DFT results

PET-OMat-S (machine-learned potential) gives Mg2ZnCd3Se2Te4 (#5) a formation energy of -0.68 eV atom⁻¹.

PBEsol on HSE06 bands+SOC predicts that Ga2AlP3 (I-4m2) (+1% biaxial strain in the (001) plane) has a mean mobility of electrons over crystal directions at 300 K of 382.7 cm² V⁻¹ s⁻¹, an average in-plane electron mobility at 300 K (strain plane) of 523.6 cm² V⁻¹ s⁻¹, a μ_e at 300 K (⊥ strained plane) of 100.8 cm² V⁻¹ s⁻¹, a direction-averaged hole drift mobility at 300 K of 255.2 cm² V⁻¹ s⁻¹, a μ_p (∥ strained plane, avg., 300 K) of 235.9 cm² V⁻¹ s⁻¹ and a component of the hole mobility tensor normal to the strained plane at 300 K of 293.7 cm² V⁻¹ s⁻¹.

HISS predicts that AlNi (Cmmm) has an electronic DOS in a window of about ±0.4 eV centered on the Fermi energy of 0.262 states/eV per atom.

GGA-PBEsol gives SnZrSe4 (#82) a CBM effective mass of 0.69 m₀.

GGA-PBEsol predicts that rock-salt TaC (+1.5% strain applied along the [111] axis) has a frequency of the lowest Γ-point optical mode (negative values denote imaginary frequencies) of 549.9 1/cm.

r²SCAN+SOC gives Cs6Te2SeS (P3) a harmonic mean of the directional hole effective masses of 1.577 m₀.

GGA-PBEsol predicts that Ag4Co (#87) has a frequency of the lowest Γ-point optical mode (negative values denote imaginary frequencies) of 94.65 1/cm.

AM05 gives CaGa2TiO6 (#146) a CBM effective mass of 2.89 m₀.